First-principles data

crystal, system, theory, remark, Ga 1s XPS binding energy shift (initial-state approximation) referenced to the mean of all Ga sites in the defect-free film [eV], initial-state Ga 1s core-level binding energy shift relative to the same atom in the defect-free structure [eV]
melt-quenched amorphous InGaZnO₄ (quench rate 270 K/ps), "Ga atom (bonded to 4 O; 3.82 Å from the defect) at an O vacancy holding two H (charge 0; as two H on metals; the missing O was bonded to 2 Ga and 1 Zn; nearest metals Zn at 1.8 Å, Ga at 2.0 Å, Ga at 2.2 Å, In at 3.6 Å and Zn at 3.7 Å)", r2SCAN, not checked against measurements; a learned potential made the glass; includes a lasting rearrangement of the glass; with the core hole its sign may differ, 0.59, -0.08